Computed values

Calculations on CuCaSb (P-62m) with PBEsol, quasi-harmonic to first order yield a direction-averaged linear CTE at 300 K from PBEsol of 21.5 ppm/°C and a mode-averaged Grüneisen parameter at 300 K calculated with the PBEsol functional of 2.14.

With PBEsol, quasi-harmonic to first order, we obtain for NbZr2NaN4 (Cmmm) a direction-averaged linear CTE at 300 K from PBEsol of 8.3 ppm/°C, an average α_L (PBEsol, 300–1000 K) of 9.6 ppm/°C, a mode-averaged Grüneisen parameter at 300 K calculated with the PBEsol functional of 1.91 and an isochoric thermal pressure coefficient at 300 K calculated with the PBEsol functional of 5.44 MPa/K.

With PBEsol, quasi-harmonic to first order, we obtain for SnBa3O (P63/m) a direction-averaged linear CTE at 300 K from PBEsol of 14.8 ppm/°C, an average α_L (PBEsol, 300–1000 K) of 15.0 ppm/°C, a mode-averaged Grüneisen parameter at 300 K calculated with the PBEsol functional of 0.99 and an isochoric thermal pressure coefficient at 300 K calculated with the PBEsol functional of 1.26 MPa/K.

Calculations on OsBaPF (P4/nmm) with PBEsol, quasi-harmonic to first order yield a direction-averaged linear CTE at 300 K from PBEsol of 9.8 ppm/°C, an average α_L (PBEsol, 300–1000 K) of 10.4 ppm/°C and a mode-averaged Grüneisen parameter at 300 K calculated with the PBEsol functional of 1.33.

With PBEsol, quasi-harmonic to first order, we obtain for Ac3Po4 (I-43d) a direction-averaged linear CTE at 300 K from PBEsol of 16.0 ppm/°C, an average α_L (PBEsol, 300–1000 K) of 16.3 ppm/°C, a mode-averaged Grüneisen parameter at 300 K calculated with the PBEsol functional of 2.04 and an isochoric thermal pressure coefficient at 300 K calculated with the PBEsol functional of 2.34 MPa/K.

With PBEsol, quasi-harmonic to first order, we obtain for TlTb (Cmcm) a direction-averaged linear CTE at 300 K from PBEsol of 12.8 ppm/°C, an average α_L (PBEsol, 300–1000 K) of 12.9 ppm/°C, a mode-averaged Grüneisen parameter at 300 K calculated with the PBEsol functional of 1.60 and an isochoric thermal pressure coefficient at 300 K calculated with the PBEsol functional of 2.42 MPa/K.

With PBEsol, quasi-harmonic to first order, we obtain for B2 ZnHo a direction-averaged linear CTE at 300 K from PBEsol of 11.6 ppm/°C, an average α_L (PBEsol, 300–1000 K) of 11.8 ppm/°C and a mode-averaged Grüneisen parameter at 300 K calculated with the PBEsol functional of 1.21.

Calculations on HfGeTe (P4/nmm) with PBEsol, quasi-harmonic to first order yield a direction-averaged linear CTE at 300 K from PBEsol of 10.2 ppm/°C, an average α_L (PBEsol, 300–1000 K) of 10.6 ppm/°C, a mode-averaged Grüneisen parameter at 300 K calculated with the PBEsol functional of 1.63 and an isochoric thermal pressure coefficient at 300 K calculated with the PBEsol functional of 3.14 MPa/K.

With PBEsol, quasi-harmonic to first order, we obtain for AlTi2B2 (P-6m2) a direction-averaged linear CTE at 300 K from PBEsol of 6.5 ppm/°C, an average α_L (PBEsol, 300–1000 K) of 8.0 ppm/°C and a mode-averaged Grüneisen parameter at 300 K calculated with the PBEsol functional of 1.25.

With PBEsol, quasi-harmonic to first order, we obtain for Zr3As (Pnma) a direction-averaged linear CTE at 300 K from PBEsol of 7.4 ppm/°C, an average α_L (PBEsol, 300–1000 K) of 7.9 ppm/°C, a mode-averaged Grüneisen parameter at 300 K calculated with the PBEsol functional of 1.37 and an isochoric thermal pressure coefficient at 300 K calculated with the PBEsol functional of 2.71 MPa/K.

Calculations on Zr2CN (P4/mmm) with PBEsol, quasi-harmonic to first order yield a direction-averaged linear CTE at 300 K from PBEsol of 6.0 ppm/°C, an average α_L (PBEsol, 300–1000 K) of 7.1 ppm/°C and a mode-averaged Grüneisen parameter at 300 K calculated with the PBEsol functional of 1.72.

Calculations on Th2Pd3Ge4 (Cmcm) with PBEsol, quasi-harmonic to first order yield a direction-averaged linear CTE at 300 K from PBEsol of 10.8 ppm/°C, an average α_L (PBEsol, 300–1000 K) of 11.3 ppm/°C, a mode-averaged Grüneisen parameter at 300 K calculated with the PBEsol functional of 2.10 and an isochoric thermal pressure coefficient at 300 K calculated with the PBEsol functional of 4.38 MPa/K.

Calculations on MgThHo2As4 (P4/mmm) with PBEsol, quasi-harmonic to first order yield a direction-averaged linear CTE at 300 K from PBEsol of 10.3 ppm/°C, an average α_L (PBEsol, 300–1000 K) of 10.5 ppm/°C, a mode-averaged Grüneisen parameter at 300 K calculated with the PBEsol functional of 1.52 and an isochoric thermal pressure coefficient at 300 K calculated with the PBEsol functional of 2.52 MPa/K.

With PBEsol, quasi-harmonic to first order, we obtain for PdP4 (P21/c) a direction-averaged linear CTE at 300 K from PBEsol of 10.6 ppm/°C, an average α_L (PBEsol, 300–1000 K) of 11.5 ppm/°C and a mode-averaged Grüneisen parameter at 300 K calculated with the PBEsol functional of 1.41.

Calculations on BaAl4 (I4/mmm) with PBEsol, quasi-harmonic to first order yield a direction-averaged linear CTE at 300 K from PBEsol of 15.0 ppm/°C, an average α_L (PBEsol, 300–1000 K) of 15.9 ppm/°C, a mode-averaged Grüneisen parameter at 300 K calculated with the PBEsol functional of 1.44 and an isochoric thermal pressure coefficient at 300 K calculated with the PBEsol functional of 2.40 MPa/K.

Calculations on Al3ZnCu5 (P-62m) with PBEsol, quasi-harmonic to first order yield a direction-averaged linear CTE at 300 K from PBEsol of 16.5 ppm/°C, an average α_L (PBEsol, 300–1000 K) of 17.4 ppm/°C and a mode-averaged Grüneisen parameter at 300 K calculated with the PBEsol functional of 2.14.

As measured, TiAl3 (I4/mmm) has a linear thermal expansion coefficient of 14 10⁻⁶/K. Calculations on D022 titanium trialuminide with PBEsol, quasi-harmonic to first order yield a direction-averaged linear CTE at 300 K from PBEsol of 11.0 ppm/°C, an average α_L (PBEsol, 300–1000 K) of 12.1 ppm/°C and a mode-averaged Grüneisen parameter at 300 K calculated with the PBEsol functional of 1.52.

With PBEsol, quasi-harmonic to first order, we obtain for Y3Tc (Pnma) a direction-averaged linear CTE at 300 K from PBEsol of 8.7 ppm/°C, an average α_L (PBEsol, 300–1000 K) of 9.2 ppm/°C, a mode-averaged Grüneisen parameter at 300 K calculated with the PBEsol functional of 1.04 and an isochoric thermal pressure coefficient at 300 K calculated with the PBEsol functional of 1.65 MPa/K.

Calculations on LaKO2 (Fd-3m) with PBEsol, quasi-harmonic to first order yield a direction-averaged linear CTE at 300 K from PBEsol of 13.7 ppm/°C, an average α_L (PBEsol, 300–1000 K) of 14.5 ppm/°C, a mode-averaged Grüneisen parameter at 300 K calculated with the PBEsol functional of 1.54 and an isochoric thermal pressure coefficient at 300 K calculated with the PBEsol functional of 3.17 MPa/K.

With PBEsol, quasi-harmonic to first order, we obtain for TaB (tantalum monoboride) (Pnma) a direction-averaged linear CTE at 300 K from PBEsol of 4.9 ppm/°C, an average α_L (PBEsol, 300–1000 K) of 5.9 ppm/°C and a mode-averaged Grüneisen parameter at 300 K calculated with the PBEsol functional of 1.55.

Calculations on Zn3Cd12Hg2La2 (C2/m) with PBEsol, quasi-harmonic to first order yield a direction-averaged linear CTE at 300 K from PBEsol of 22.6 ppm/°C, a mode-averaged Grüneisen parameter at 300 K calculated with the PBEsol functional of 2.43 and an isochoric thermal pressure coefficient at 300 K calculated with the PBEsol functional of 4.75 MPa/K.

With PBEsol, quasi-harmonic to first order, we obtain for purple plague (AuAl2) (Fm-3m) a direction-averaged linear CTE at 300 K from PBEsol of 10.5 ppm/°C, an average α_L (PBEsol, 300–1000 K) of 11.3 ppm/°C, a mode-averaged Grüneisen parameter at 300 K calculated with the PBEsol functional of 1.68 and an isochoric thermal pressure coefficient at 300 K calculated with the PBEsol functional of 3.55 MPa/K.

Calculations on AlGe3Si6 (Imm2) with PBEsol, quasi-harmonic to first order yield a direction-averaged linear CTE at 300 K from PBEsol of 2.5 ppm/°C, an average α_L (PBEsol, 300–1000 K) of 3.4 ppm/°C and a mode-averaged Grüneisen parameter at 300 K calculated with the PBEsol functional of 0.35.

Calculations on CsAgTeBr (P4/nmm) with PBEsol, quasi-harmonic to first order yield a direction-averaged linear CTE at 300 K from PBEsol of 27.4 ppm/°C, a mode-averaged Grüneisen parameter at 300 K calculated with the PBEsol functional of 1.39 and an isochoric thermal pressure coefficient at 300 K calculated with the PBEsol functional of 1.63 MPa/K.